## Cu<sub>2</sub>HgGeSe<sub>2</sub>Te<sub>2</sub> [Fmm2], (010) biaxial strain, ε = +1.6%
r2SCAN results
remark: without LO-TO splitting
highest phonon wavenumber at q = 0 (without LO–TO splitting): 233 cm^-1

## HfTi<sub>2</sub>V<sub>6</sub>Mn<sub>3</sub> [Immm], (001) biaxial strain, ε = -1.2%
r2SCAN results
remark: without LO-TO splitting
highest phonon wavenumber at q = 0 (without LO–TO splitting): 315 cm^-1